Computed values

[MS-B86bl] Bi3Sn4In4Sb in P-43m, at 0.5 GPa: computed bandgap = 0.00 eV
[HSE] Y6P3As2Bi in C2/m, on the lattice of La6P3As2Bi: computed bandgap = 0.00 eV
[HSE] Al5Pt2Ta in I4/mmm: computed bandgap = 0.00 eV
[AM05] Pb3BaS4 in Cmmm: computed bandgap = 0.93 eV
[WC] YSc4AlN6 in P3m1 (remark: doubtful: the gap is so narrow that the bands may be crossed or inverted): computed bandgap = 0.05 eV
[GGA-PBEsol] ZrHf2SiSe8 in P-42m: computed bandgap = 0.18 eV
[OFR2] CrPdAu6 in C2/m: computed bandgap = 0.00 eV
[HSE12s] Sc3AsSeS in Imm2, -1.5% biaxial strain in the (001) plane, other dimensions held: computed bandgap = 0.00 eV
[r2SCAN+rVV10] C26H34N4 in P-1, at 1 GPa: computed bandgap = 1.80 eV
[r2SCAN+rVV10] Bi4CuPd3Sr2 in P-4m2: computed bandgap = 0.00 eV
[GGA-PBEsol] In2HfSiO7 in Cm: computed bandgap = 2.76 eV
[MS1] B2 AlPd in Pm-3m, on the lattice of PdGa: computed bandgap = 0.00 eV
[GGA-PBEsol] potassium hexafluoroiridate(V) in R-3m: computed bandgap = 0.00 eV
[HSE] Pd2TiZrSi2 in R3m: computed bandgap = 1.10 eV
[GGA-PBEsol] Ba3Nb2SnO9 in P-3m1, -2% biaxial strain in the (10-10) plane: computed bandgap = 0.00 eV
[HSE] Zn5Au in Cmmm: computed bandgap = 0.00 eV
[MS0] niobium mononitride in Cmcm, on the lattice of MoN: computed bandgap = 0.00 eV; vs lab value: unstrained NbN (phase not stated): band gap 0 eV (a metal, no gap)
[HSE] low-temperature orthorhombic lanthanum cuprate: computed bandgap = 0.00 eV
[GGA-PBEsol] Pd2Rh2Co in I4/mmm, on the lattice of CoPt2Pd2: computed bandgap = 0.00 eV
[r²SCAN] In5AgAuPd5 in Cm, +0.5% biaxial strain in the (100) plane: computed bandgap = 0.00 eV
[HSEsol] PdNiYb2Sb2 in P-4m2: computed bandgap = 0.00 eV
[HSE] CuAuRb2Te2 in C2/m: computed bandgap = 2.28 eV
[HSE] Pd6Cd2B in Fm-3m: computed bandgap = 0.00 eV
[HSE12s] Pb3Ge3S2Se4 in P-3m1: computed bandgap = 0.35 eV